Calculated properties

HfZr2 (P-62m), Mn substituting for Zr (next to 6 Hf and 6 Zr), 1 in 24
functional: PBEsol+DMFT
maximum long-time d-shell magnetic moment in the paramagnetic phase: 3.823 μ_B
largest instantaneous d-shell moment m_inst: 3.942 μ_B

Cs2 F4 O2 Os1 (#12)
functional: SevenNet-0 (machine-learned potential)
wavenumber of the lowest-lying optical phonon at the Brillouin zone centre (negative if imaginary): 41.20 cm⁻¹

α-molybdenum diboride, antimony at the molybdenum position, 1-in-18 replacement
functional: r2SCAN meta-GGA
substitutional energy: 6.26 eV

Cl1 F3 Pd1 Rb2(110) surface (#38), slab thickness = 5.3 Å
functional: DFT (PBEsol)
VBM depth below vacuum: 4.85 eV

inverse Heusler Mn2CoGa (F-43m), Zn substituting for Mn (next to 4 Co and 4 Mn), 1 in 16
functional: DFT (PBEsol)
remark: doubtful
unit-cell parameter a: 5.680 Å
average nearest-neighbor distance at the 8-coordinate dopant site: 2.475 Å
relative variation of the volume per atom: 0.853 %

Al3 As3 Ga1 P1 (#25), indium at the gallium position, 1-in-4 replacement
functional: PBEsol0
calculated widest DOS gap near the Fermi level EF: 2.594 eV
calculated HOMO-LUMO gap: 2.594 eV

B15 Ge1 Mg4 (#1), close dopant pair
functional: DFT (PBEsol)
remark: doubtful
pair association energy (negative favors association): -0.964 eV

Ag2 Na2 Se4 Th1 (#12)
functional: r2SCAN meta-GGA
hole effective mass (harmonic mean over directions): 0.592 m₀

Al1 Cu1 Ni1 Zn1 (#216)
functional: r2SCAN meta-GGA
electronic DOS in a window of about ±0.2 eV centered on the Fermi energy: 0.318 states/eV per atom
mean Fermi velocity ⟨vF⟩: 9.552 10⁵ m/s

Be3Cd12As2Se13 (P1), close pair
functional: HSE12
calculated widest DOS gap near the Fermi level EF: 1.910 eV
calculated HOMO-LUMO gap: 1.910 eV

Cu3 Pt1 (#221)
functional: r2SCAN meta-GGA
unit-cell parameter a: 3.689 Å
experiment: a = 3.682 Å (ordered Cu3Au type)

Fr1 Rb2 Ta1 Te4(001) surface (#121), slab thickness = 9.2 Å
functional: HSE06 hybrid DFT
electron affinity χ: 3.11 eV

Ag5 In1 (#160)
functional: HSE06 hybrid DFT
remark: doubtful
electronic DOS in a window of about ±0.4 eV centered on the Fermi energy: 0.209 states/eV per atom

Al1 N3 Sc2 (#12)
functional: HSE06 hybrid DFT
avg. distance from Sc to its 6 NNs: 2.207 Å

CdGa4Sb4S (R3m)
functional: HSE06 hybrid DFT
ΔHf: -0.34 eV/atom

Ga5 Pd1 Sc1 (#123), neutral scandium antisite on the palladium site, 28-site supercell
functional: DFT (PBEsol)
electronic DOS in a window of about ±0.4 eV centered on the Fermi energy: 0.382 states/eV per atom

Nb5CrMn4 (P4/mmm), (110) surface, 8.6 Å film
functional: HSE06 hybrid DFT
magnetic moment: 0.70 μB per atom

FePd5, (010) film, about 11 Å thick, with Pt for the outermost Pd
functional: BEEF-vdW
spin polarisation near the Fermi level: -32.90 %
largest on-site spin moment: 3.263 μ_B

Pb7Se6Te (P-1), neutral Pb vacancy (site 4 of 4), 28-atom cell, from the pure elements
functional: rMS-RPBEl
remark: doubtful: it includes the strain energy of another functional's geometry
defect formation enthalpy ΔHf: 1.91 eV

InBi2Te4 (R-3m), neutral Bi interstitial, 28-atom cell
functional: HSE06+D3(BJ)
electronic DOS in a window of about ±0.4 eV centered on the Fermi energy: 0.217 states/eV per atom

Ba3 Ni1 O4 (#167), lanthanum at the barium position, 1-in-12 replacement
functional: DFT (PBEsol)
substitutional energy: -1.58 eV

Au1 Ga1 Se2(101) surface (#121), slab thickness = 5.1 Å
functional: r2SCAN meta-GGA
electron affinity χ: 3.96 eV

γ′-Ni3Al (Pm-3m), Nb substituting for Al, 1 in 8
functional: HISS
electronic DOS in a window of about ±0.4 eV centered on the Fermi energy: 0.193 states/eV per atom
spin polarisation near the Fermi level: -14.32 %
largest on-site spin moment: 0.382 μ_B

GaAl2As3 (Cmc21), (110) surface, 12.0 Å film
functional: HSEsol
calculated electronic band gap: 2.07 eV

CaRhNiSi2 (I-4m2), neutral Rh-on-Si antisite, 25-atom cell, from the pure elements
functional: HSE06 hybrid DFT
remark: doubtful: it includes the strain energy of another functional's geometry
defect formation enthalpy ΔHf: 1.21 eV

Ge1 Th2, (101)-oriented slab, roughly 12 Å in thickness, outermost Ge sites occupied by Zn
functional: DFT (PBEsol)
average distance from each atom to its closest neighbor: 3.031 Å
geometric thickness (center to center of the outermost atoms): 9.657 Å
separation between a replacement atom and the closest atom in the rest of the thin film: 3.003 Å

CsFeMo2O8 (P-3), neutral Li interstitial, 36-atom cell, from the pure elements
functional: r²SCAN+rVV10
remark: not the ground state; doubtful: it includes the strain energy of another functional's geometry
defect formation enthalpy ΔHf: -2.05 eV

Ag2 S6 Sc2 Sn1(010) surface (#12), slab thickness = 11.2 Å
functional: HSE06 hybrid DFT
calculated smallest direct gap: 1.994 eV

Ag2 Ga1 Si1 Sr1(100) surface (#107), slab thickness = 8.9 Å
functional: vdW-DF2
E_vac − EF: 3.38 eV

Al6 As5 P1 (#8)
functional: DFT (PBEsol)
Vickers hardness (empirical model): 6.100 GPa
longitudinal wave speed cL in a polycrystal: 6.066 km s⁻¹
polycrystalline shear wave velocity: 3.401 km s⁻¹
Debye temperature derived from elastic moduli: 399.3 K

Al2 Hf1 Ti1 (#123), neutral interstitial hydrogen atom, supercell size: 32 atoms, reference: pure elements
functional: DFT (PBEsol)
defect formation enthalpy ΔHf: -0.18 eV

VCo2NiSi5 (P3m1)
functional: r²SCAN+rVV10
volume per atom: 12.8 Å³ per atom